DFT results

Ga₂SbAs (Ima2) / PBEsol+D3 (remark: doubtful: it includes the strain energy of another functional's geometry) / energy difference ΔE with respect to the Cmmm ordered configuration: 13.70 meV atom⁻¹
ScSeCl7 (P1), on the lattice of AlSeCl7 / r²SCAN+D3(BJ) (remark: doubtful) / direction-averaged hole mass m_h (harmonic mean): 7.348 mₑ